* CuInP2S6-type monolayer of CuInP2Se6 at the transition state of uniform reversal with its dipole opposite to the polar form's, the polar form is taken with its dipole pointing up, in an applied vertical field D/ε0, positive upward, atoms held fixed: DFT-PBEsol (remark: not checked against measurements) energy relative to its polar form at 2 V/nm 77.85 meV per 10-atom cell